Simulation summary

CoSi2 in Fm-3m, fluorite-type structure, under a constant hydrostatic pressure of 4 GPa, in tension along [111], other stresses relaxed, stress and strain counted from the hydrostatic state by r2SCAN (remark: the structure may change to another form before the highest stress; past the first instability in r2SCAN) → min. phonon freq. (25% tensile strain, small-supercell q-points, excl. Γ acoustic modes, imaginary if < 0) -1.61 THz, min. phonon freq. (30% tensile strain, small-supercell q-points, excl. Γ acoustic modes, imaginary if < 0) -3.15 THz
gaseous AlH(SiH3)⁺, singlet, cation of: hydrido(silyl)aluminium by ωB97X-D3(BJ) → zero-point energy EZP 0.849 eV, lowest harmonic wavenumber ν̃_min 324 cm-1, maximum harmonic wavenumber ν̃_max 2308 cm-1
gaseous Cu(NMe2)2⁻, singlet, anion of: bis(dimethylamido)copper by ωB97X-D3(BJ) → Cu–N distance (center to ligand) 1.866 Å, nitrogen–copper–nitrogen angle 178 deg
cyclo-CH(CH3)CH2CH2CH2CH2 adsorbed on the Hf/N-terminated HfN(100) surface by detailed balance with unit sticking on r2SCAN+rVV10//rev-vdW-DF2 (remark: the same calculation in rev-vdW-DF2 missed its lab check on binding energies; the program warned about an electronic state) → log10 of the rate constant for desorption in s⁻¹ at 200 °C 9.2, log10 of the rate constant for desorption in s⁻¹ at 300 °C 10.4, log10 of the rate constant for desorption in s⁻¹ at 400 °C 11.2
the reaction Zn(C2H5)2* → Zn(C2H5)* + C2H5* on Mo(110) by optB88-vdW//rev-vdW-DF2 (remark: the same calculation in rev-vdW-DF2 missed its lab check; the saddle has no imaginary mode on a rigid slab; it probably has a faster way to split) → activation energy (Ea) relative to the adsorbed reactant state 0.01 eV, saddle-point energy with respect to the gaseous reactant -1.70 eV
the reaction CH3N(CH)CH3* → CH3N(C)CH3* + H* on Al/Rh-terminated RhAl(110) by rev-vdW-DF2 (remark: not checked against measurements) → ΔE_rxn (species adsorbed separately) -0.45 eV
borophosphosilicate glass with three B and two P to 14 Si (modelled as Si28B6P4O75), reaction Si-O + H2 → Si-H + H-O of one molecule with one Si-O bond, at one 1.62 Å bond picked as typical, with the attacked Si bonded to 4 O, and the leaving O to 2 Si at an angle of 136° to the bond by PBE0-D3(BJ) on r2SCAN+rVV10 geometries (remark: the same calculation in r2SCAN+rVV10 missed its lab check on reaction energies; the glass is a bond-switching model) → reaction energy ΔE referenced to the isolated molecule and the bare glass, negative if favorable 1.19 eV
adsorbed CH3CHCH2 on Al-terminated RuAl(100) by optB88-vdW//rev-vdW-DF2 (remark: the same calculation in rev-vdW-DF2 missed its lab check on binding energies) → harmonic-oscillator adsorption free energy at 10 Pa, 200 °C 0.30 eV, harmonic-oscillator adsorption free energy at 10 Pa, 300 °C 0.56 eV, harmonic-oscillator adsorption free energy at 10 Pa, 400 °C 0.82 eV
the reaction N2H4* → NH2NH* + H* on Rh(111) precovered with 1.9 acac per nm², 1.57 nm² cell, acac: acetylacetonate by harmonic transition-state theory on RPBE//rev-vdW-DF2 (remark: the barrier may be too high, as the path starts above the reactants' lowest state) → log10 kf(200 °C) in s⁻¹ 3.6, log10 kf(300 °C) in s⁻¹ 5.5, log10 kf(400 °C) in s⁻¹ 6.8, log10 of the reverse rate constant in s⁻¹ at 300 °C, per site at unit coverages 4.7
F in place of one Al atom 4.4 Å below the Al/Ir-terminated IrAl(110) surface by BEEF-vdW on rescaled rev-vdW-DF2 geometries (remark: the same calculation in rev-vdW-DF2 missed its lab check on pure metals) → substitution energy of F for Al (F referenced to gas-phase HF minus ½ H2, Al to solid Al) 5.67 eV
isolated Mo atom on Cl–Si(111) with one Cl bonded to every outermost Si atom by rev-vdW-DF2 (remark: the same calculation in r2SCAN+rVV10 missed its lab check on metal adatoms) → atomic adsorption energy with respect to the isolated atom (negative means binding) -3.855 eV
ZrBeSi in P63/mmc, cell and coordinates from the r²SCAN meta-GGA by HSE06 + Boltzmann transport with a constant relaxation time (remark: the same calculation in r2SCAN missed its lab check on Hall coefficients for a constant mean free path) → initial slope dρ_H/dB of the ordinary Hall resistivity for B ∥ a at 295 K (negative if electron-like) -20.1 ×10⁻¹⁰ m³/C, RH (ordinary, B → 0, B ∥ c, T = 295 K, negative if electron-like) -53.6 ×10⁻¹⁰ m³/C, orientationally averaged weak-field ordinary Hall coefficient at 295 K -31.3 ×10⁻¹⁰ m³/C
amorphous In-Ga-Zn oxide (In:Ga:Zn = 1:3:6), Zn atom (bonded to 4 O; 2.79 Å from the defect) at interstitial H (charge -1; as a hydroxyl; nearest metals Zn at 2.5 Å, Zn at 2.5 Å, Zn at 2.6 Å, Zn at 2.8 Å and Zn at 3.0 Å) by r2SCAN (remark: not checked against measurements; a learned potential made the glass; it may ionize in a larger cell; metals trap two of the electrons, and in HSE06 such forms are almost never as stable as charge +1; without the cell's charged background, about 0.2 eV higher per unit of positive charge; with the core hole its sign may differ) → initial-state contribution to the Zn 1s binding energy shift from the average over Zn atoms in the defect-free film 0.16 eV, Zn 1s binding energy shift in the initial-state approximation, relative to the same atom without the defect 0.02 eV
gas-phase InCl2(AsH3) fragmenting into InCl(AsH3) and atomic chlorine by B2GP-PLYP-D3(BJ)//ωB97X-D3(BJ) (remark: not checked against measurements) → bond dissociation energy D_0 1.96 eV
gas-phase oxidative addition of SiH2Cl2 to Ir(acac) to give Ir(SiH2Cl)(acac)Cl, acac: acetylacetonate by transition-state theory with Eckart tunneling on r2SCAN-D4//ωB97X-D3(BJ) (remark: the same calculation in ωB97M-V missed its lab check on rates; in ωB97M-V at 300 °C it's limited by collisions, so only an upper bound; overstated, as the saddle lies below the reactants; may be far slower at low pressure) → log10 of the bimolecular rate constant in cm³/(molecule·s) at 100 °C (high-pressure limit) -9.6, log10 of the bimolecular rate constant in cm³/(molecule·s) at 200 °C (high-pressure limit) -9.5, log10 of the bimolecular rate constant in cm³/(molecule·s) at 300 °C (high-pressure limit) -9.5, log10 of the bimolecular rate constant in cm³/(molecule·s) at 400 °C (high-pressure limit) -9.5
amorphous InGaZnO4, Ga atom (neighbours O at 1.91, 1.93, 1.96 and 2.17 Å; H at 1.67 Å; nearest metal Ga at 3.10 Å; 1.67 Å from the defect) at an O vacancy holding one H (charge +1; as H on metal; the missing O was bonded to 1 In, 1 Ga and 1 Zn; nearest metals Ga at 2.0 Å, In at 2.3 Å, Zn at 2.5 Å, Ga at 2.8 Å and Ga at 3.2 Å) by HSE06 ΔSCF on r2SCAN geometries (remark: not checked against measurements; a learned potential made the glass; without the cell's charged background, about 0.2 eV higher per unit of positive charge) → core-electron binding energy shift ΔCEBE of Ga 2p from the Ga mean in the defect-free film 0.53 eV
CoCp2 adsorbed on Co/Si-terminated CoSi(100) precovered with 20.5 Co per nm², 1.56 nm² cell by rev-vdW-DF2 (remark: it may split as it lands) → total net Bader charge summed over the adsorbate atoms 0.12 e, work-function difference between the surface with and without the adsorbate -1.32 eV, ω_max of the adsorbate (harmonic) 3156 cm-1
the aqueous cleavage of the Si-O bond of Si(OSiH3)2(OH)-OSiH3 (a cluster model of SiO2) by water (helped by NH4⁺), 3 further explicit waters, etchant at 1 mol/L, associative path by ωB97M-V/SMD//B3LYP-D4 (remark: this method missed its lab check; the change with temperature is unreliable) → Gibbs free energy of activation ΔG‡ at 80 °C for the greatest climb from the reactants or any previously reached minimum 101.2 kJ mol⁻¹, decadic logarithm of the Eyring–Polanyi rate per bond in s⁻¹ at 80 °C with etchant at 1 mol dm⁻³ -2.1
the fourth transition state in the aqueous cleavage of the Si-N bond of SiF3-N(SiH3)2 (a cluster model of silicon nitride) by HF, 3 further explicit waters, etchant at 1 mol/L, associative path; at this point: Si-N breaks by ωB97M-V/SMD//B3LYP-D4 → net atomic charge of the silicon centre from intrinsic atomic orbitals 2.07 e, IAO-derived partial atomic charge on the N being displaced -1.18 e
CO on Si-terminated tetragonal MoSi2(112) with 15.7 preadsorbed Si atoms/nm², supercell area of 1.65 nm² by optB88-vdW//rev-vdW-DF2 (remark: the same calculation in rev-vdW-DF2 missed its lab check on clean surfaces; the surface itself rearranges; the layer rearranges into a lower form than its reference; the search may have missed a lower arrangement of the layer; the layer is metastable; the clean surface's cell may differ in width) → change in E_ads with respect to the pristine surface (positive = less strongly bound) -0.72 eV
dissociative ionization of gaseous SbH2(SiH3) by electron impact to give rearranged SbH(SiH3)⁺, neutral H and 2 outgoing electrons by CCSD(T)//ωB97X-D3(BJ) (remark: not checked against measurements) → 0 K thermochemical threshold energy 10.89 eV
amorphous InGaZnO_x (In/Ga/Zn molar ratio 10/1/1), O atom (bonded to 2 In and 1 Ga; 3.21 Å from the defect) at interstitial H (charge +1; as a hydroxyl; nearest metals In at 2.6 Å, In at 2.7 Å, In at 2.8 Å, Ga at 3.0 Å and In at 3.2 Å) by LAK on r2SCAN geometries (remark: such values missed their lab check; a learned potential made the glass) → C_Q(¹⁷O) 4.61 MHz
a-Si3N4 slab terminated by NH2 (4.3 nm⁻²) and NH (4.3 nm⁻²), tricarbonyl(2,3-dimethylbutadiene)ruthenium adsorbed on a full inhibitor layer of acetic acid (bound by AcOH + NH2* → C2H3O2* + NH3; 4.3 per nm²), surface cell area 1.16 nm² by rev-vdW-DF2//r2SCAN+rVV10 (remark: not checked against measurements; one patch of a glass that a learned potential made; the slab has a lower form) → E_ads of the molecule (negative = bound) -0.61 eV
reaction Ti(N(CH3)2)2Cl2* → Ti(N(CH3)2)Cl2* + N(CH3)2* on Si-terminated C54-TiSi2(111) precovered with 17.6 Si per nm², supercell area of 1.36 nm² by harmonic transition-state theory on rev-vdW-DF2 (remark: this method missed its lab check on clean surfaces' barriers; the layer has a lower arrangement that the search missed; the saddle has no imaginary mode on a rigid slab; counts from the reactant's rearranged layer; the search may have missed a lower arrangement of the layer; DFT didn't follow the whole path) → log₁₀ of the surface reaction probability per collision from the gas phase at 300 °C -0.4